crystal, symmetry, theory, result
C3H9Cl3N2Si, P21/c, r2SCAN+rVV10, field gradient Vzz (Si) -4.76 ×10²¹ V/m²; field gradient's asymmetry (Si) 0.59
MgCaK2Sb2, P-4m2, r2SCAN+rVV10, field gradient Vzz (K) -0.32 ×10²¹ V/m²; field gradient's asymmetry (K) 0.13; quadrupole coupling size (K) 0.472 MHz; highest NQR line (K) 0.237 MHz; field gradient Vzz (Ca) 0.50 ×10²¹ V/m²; field gradient's asymmetry (Ca) 0.00
Ba3WN4, Pbca, DFT-r2SCAN, field gradient Vzz (W) -8.64 ×10²¹ V/m²; field gradient's asymmetry (W) 0.65
RhSbS, Pca21, DFT-r2SCAN, field gradient Vzz (S) 4.61 ×10²¹ V/m²; field gradient's asymmetry (S) 0.24; quadrupole coupling size (S) 7.73 MHz; highest NQR line (S) 3.90 MHz
CaRh2Al8, Pbam, DFT-r2SCAN, field gradient Vzz (Ca) -1.58 ×10²¹ V/m²; field gradient's asymmetry (Ca) 0.68; quadrupole coupling size (Ca) 1.56 MHz; highest NQR line (Ca) 0.317 MHz
PbCuScS3, Cmcm, DFT-r2SCAN, field gradient Vzz (Sc) 0.90 ×10²¹ V/m²; field gradient's asymmetry (Sc) 0.25; quadrupole coupling size (Sc) 4.77 MHz; highest NQR line (Sc) 1.02 MHz
LiSrPd, P4/nmm, DFT-r2SCAN, field gradient Vzz (Li) 0.03 ×10²¹ V/m²; field gradient Vzz (Sr) 1.06 ×10²¹ V/m²; field gradient's asymmetry (Sr) 0.00; quadrupole coupling size (Sr) 7.82 MHz; highest NQR line (Sr) 1.30 MHz; field gradient Vzz (Pd) -5.63 ×10²¹ V/m²
ZrMnTlF7, Cmcm, r2SCAN+U, field gradient Vzz (Zr) 2.75 ×10²¹ V/m²; field gradient's asymmetry (Zr) 0.25; quadrupole coupling size (Zr) 11.7 MHz; highest NQR line (Zr) 3.47 MHz
CePbBa2O6, R-3, DFT-r2SCAN, field gradient Vzz (Ce) 3.91 ×10²¹ V/m²; field gradient's asymmetry (Ce) 0.00; field gradient Vzz (O) 6.09 ×10²¹ V/m²; field gradient's asymmetry (O) 0.17; quadrupole coupling size (O) 3.77 MHz; highest NQR line (O) 1.12 MHz
SnPd2LaP, P4/nmm, DFT-r2SCAN, field gradient Vzz (La) 5.05 ×10²¹ V/m²; field gradient's asymmetry (La) 0.00; quadrupole coupling size (La) 25.2 MHz; highest NQR line (La) 5.39 MHz; field gradient Vzz (Sn) -14.3 ×10²¹ V/m²; field gradient's asymmetry (Sn) 0.00
zinc diphosphide (ZnP2), Pna21, DFT-r2SCAN, field gradient Vzz (Zn) -2.07 ×10²¹ V/m²; field gradient's asymmetry (Zn) 0.32; quadrupole coupling size (Zn) 6.12 MHz; highest NQR line (Zn) 1.80 MHz
Pu2Tl3LiS6, C2/m, r2SCAN+rVV10, field gradient Vzz (Li) -0.043 ×10²¹ V/m²; field gradient's asymmetry (Li) 0.64; quadrupole coupling size (Li) 0.042 MHz; highest NQR line (Li) 0.022 MHz